We ran r²SCAN+rVV10 on the band of the Mo-Cl stretch of Cl bonded to Mo (one mode per cell) at the reacting site after the step O-H* + (O)2MoCl3* → (O)3MoCl2* + HCl (earlier: MoCl5 binds at O-H and loses Cl as HCl, then the grafted group loses Cl as HCl to another O-H) on amorphous SiO₂ surface carrying 4.1 × 10¹⁴ OH/cm² (1.5 nm² cell) (remark: such values missed their lab check in r2SCAN+rVV10; one small patch, and a learned potential made the glass; the product may have lower forms; less sure, as it couples to atoms that were held) and found that its harmonic wavenumber is 427 cm-1 and its harmonic wavenumber with D in place of H is 436 cm-1. When the band of the Mo-O stretch of O bonded to Mo (one mode per cell) at the reacting site after the step MoO2Cl2 → MoOCl2* + O* on Cu(111) with no preadsorbed species (0.9 nm² cell) is calculated with r²SCAN+rVV10 (remark: such values missed their lab check in r2SCAN+rVV10; the product may have lower forms), the harmonic wavenumber is 1010 cm-1. We ran r²SCAN+rVV10 on the band of the wag of NH2 bonded to Si (mixed with the motion of the slab's own bonds; 6 modes per cell) on β-Si3N4(10-10) with 4.5 NH2 and 4.5 NH per nm² (1.3 nm² cell) (remark: such values missed their lab check in r2SCAN+rVV10; less sure, as it couples to atoms that were held) and found that its harmonic wavenumber (intensity-weighted mean) is 704 cm-1. When a Be–S defect pair (Be(In)–S(P)) in zinc blende InP (charge 0, C3v symmetry, local vibrational mode: the 2nd highest of 6) is calculated with PBEsol at r²SCAN's lattice (remark: may lie within the host's longitudinal optical band), the harmonic wavenumber (64-site cell, one k-point) is 363 cm-1. We ran GGA-PBEsol on the band of the rock of CH3 bonded to Al and Mo (mixed with the rock of CH3 bonded to Al; the lower in wavenumber of 2 such; one mode per cell) at the reacting site after the step AlMe3 → AlMe2* + Me* on Mo(110) with no preadsorbed species (1.1 nm² cell) (remark: such values missed their lab check in r2SCAN+rVV10; the product may have lower forms) and found that its harmonic wavenumber is 591 cm-1. We ran rev-vdW-DF2 on the band of the Hf-O stretch of OH bonded to Hf (mixed with the torsion of OH bonded to Hf; 3 modes per cell) at the reacting site before the step O-H* + HfI4 → O-HfI3* + HI on hydroxylated (1̄11) surface of monoclinic HfO₂ with 2.3 terminal OH/nm² and 2.3 bridging OH/nm² (1.3 nm² cell) (remark: such values missed their lab check in r2SCAN+rVV10; less sure, as it couples to atoms that were held) and found that its harmonic wavenumber (intensity-weighted mean) is 517 cm-1. When a C–F defect pair (C(O)–F(O)) in bixbyite In₂O₃ (charge +1, C1 symmetry, local vibrational mode: the 2nd highest of 3) is calculated with r²SCAN (remark: its lab check passed, but had no case like this; may lie within the host's longitudinal optical band), the harmonic wavenumber is 655 cm-1 and the harmonic wavenumber (¹³C in place of ¹²C at the defect's C) is 647 cm-1. When a N–Sr defect pair (N(O)–Sr(La)) in hexagonal La₂O₃ [P3̄m1] (charge +3, at a 4-fold site of O, C1 but nearly Cs symmetry, local vibrational mode: the highest of 3) is calculated with PBEsol at r²SCAN's lattice (remark: its lab check passed, but had no case like this), the harmonic wavenumber is 1069 cm-1. When the band of the O-H stretch of weakly hydrogen-bonded OH bonded to two Zn (one mode per cell) at the reacting site before the step O-SiH3* + H2O → O-SiH2(OH)* + H2 (earlier: SiH3(NiPr2) binds at O-H and loses NiPr2 as HNiPr2) on amorphous InGaZnO₄ surface carrying 6.9 × 10¹⁴ OH/cm² (1.2 nm² cell) is calculated with GGA-PBEsol (remark: such values missed their lab check in r2SCAN+rVV10; one small patch, and a learned potential made the glass), the harmonic wavenumber is 3486 cm-1. We ran rev-vdW-DF2 on the band of the Si-H stretch of SiH3 bonded to Si (one mode per cell) at the reacting site after the step Si2H6(g) → Si2H5* + H* (at two neighbouring top atoms (bare Si and bare Si)) on otherwise H-covered Si(111) (1.2 nm² cell) (remark: the product may have lower forms) and found that its harmonic wavenumber is 2148 cm-1. We ran PBEsol at r²SCAN's lattice on a Si–W defect pair (Si(Hf)–W(Hf)) in ordered Hf₀.₅Zr₀.₅O₂ [Pc] (polar orthorhombic phase, Hf and Zr in alternate (001) planes, charge +2, C1 symmetry, local vibrational mode: the highest of 3 found about its light atoms) (remark: its lab check passed, but had no case like this) and found that its harmonic wavenumber (96-site cell, one k-point) is 859 cm-1. We ran rev-vdW-DF2 on the band of the antisymmetric C-H stretch of CH2 bonded to C and Zn (mixed with the antisymmetric C-H stretch of CH3 bonded to C; one mode per cell) at the reacting site after the step ZnEt2 → ZnEt* + Et* on Ru(0001) with no preadsorbed species (1.0 nm² cell) (remark: such values missed their lab check in r2SCAN+rVV10; the product may have lower forms) and found that its harmonic wavenumber is 2990 cm-1. When a gain peak (mostly the antisymmetric stretch of H bonded to B and Si) in the infrared difference spectrum (after less before, reacting groups only, field normal to the surface, 20 cm-1 line width) of the step B2H6(g) → BH3* + BH3(g) (at the two atoms of one dimer (bare Si and bare Si)) on Si₀.₂₅Ge₀.₇₅(001)-2×1:H (termination intact outside the reaction site) (2.5 nm² cell) is calculated with r²SCAN+rVV10 (remark: the product may have lower forms), the harmonic wavenumber is 1267 cm-1. We ran r²SCAN on a Be–Be defect pair (Be(Ga)–Be(Ga)) in wurtzite GaN (charge -1, Cs symmetry, local vibrational mode: the 9th highest of 9, in a phonon gap) (remark: its lab check passed, but had no case like this) and found that its harmonic wavenumber is 429 cm-1. When the band of the bend of CH bonded to two C (mixed with the bend of CH bonded to two C and Hf; the 7th highest in wavenumber of 7 such; one mode per cell) at the reacting site after the step O-H* + Hf(MeCp)2Me(OMe) → O-Hf(MeCp)2(OMe)* + CH4 on hydroxylated (0001) surface of α-Al₂O₃ at a bridging OH coverage of 15.3 nm⁻² (1.4 nm² cell) is calculated with rev-vdW-DF2 (remark: such values missed their lab check in r2SCAN+rVV10; the product may have lower forms), the harmonic wavenumber is 736 cm-1. When a Cu–H defect pair (Cu(Ga)–Hᵢ) in zinc blende GaAs (charge -1, C3v symmetry, local vibrational mode: the highest of 2, mainly a stretch of As-H) is calculated with r²SCAN (remark: rough, as the stretch pulls hard on its neighbours), the harmonic wavenumber is 2010 cm-1, the harmonic wavenumber (64-site cell, one k-point) is 2018 cm-1 and the harmonic wavenumber (D in place of the defect's H) is 1429 cm-1. We ran PBEsol at r²SCAN's lattice on a B–C defect pair (B(Al)–C(N)) in wurtzite AlN (charge +2, Cs symmetry, local vibrational mode: the highest of 2, shared by the defect's B and C) and found that its harmonic wavenumber is 1169 cm-1. We ran r²SCAN on Al on Y's site next to a vacancy of O in cubic Y2O3 [Ia-3] (charge 0, C1 symmetry, further mode above the host's phonon bands: the only one, largest on an O with 3 Y as neighbours) and found that its harmonic wavenumber is 636 cm-1. We ran GGA-PBEsol on a Mo–H defect pair (Mo(W)–Hᵢ) in 2H-WSe₂ (2H polytype, at the measured lattice, charge +1, Cs symmetry, local vibrational mode: the 3rd highest of 3 found about its light atoms) and found that its harmonic wavenumber is 702 cm-1. We ran r²SCAN on a Ge–O defect pair (Ge(Ga)–Oᵢ) in monoclinic Ga₂O₃ (charge +1, at a 6-fold site of Ga and a 3-fold site of O, C1 symmetry, local vibrational mode: the only one, mainly a stretch of O-O) (remark: its lab check passed, but had no case like this) and found that its harmonic wavenumber is 1042 cm-1, its harmonic wavenumber (¹⁸O in place of ¹⁶O at the defect's O) is 1011 cm-1 and its harmonic wavenumber (¹⁸O in place of ¹⁶O at an O 1.43 Å from the defect's O) is 1016 cm-1. We ran PBEsol at r²SCAN's lattice on an Al–vacancy defect pair (Al(Sc)–V(Sc)) in cubic Sc₂O₃ [Ia3̄] (charge 0, C1 symmetry, local vibrational mode: the highest of 2 found about its light atoms, mainly a stretch of O-O) (remark: its lab check passed, but had no case like this) and found that its harmonic wavenumber is 1116 cm-1. When In on Sn's site next to N on O's site in α-SnO [P4/nmm] (charge 0, Cs symmetry, local vibrational mode: the highest of 2) is calculated with r²SCAN (remark: its lab check passed, but had no case like this), the harmonic wavenumber is 581 cm-1 and the harmonic wavenumber (¹⁵N in place of ¹⁴N at the defect's N) is 566 cm-1. When the band of the antisymmetric Si-C stretch of CH3 bonded to Si (mixed with the rock of CH3 bonded to Si; 2 modes per cell) at the reacting site after the step SiMe3(NMe2) → SiMe3* + NMe2* on bare monoclinic ZrO2(-111) (1.3 nm² cell) is calculated with rev-vdW-DF2 (remark: such values missed their lab check in r2SCAN+rVV10; the product may have lower forms), the harmonic wavenumber (intensity-weighted mean) is 664 cm-1.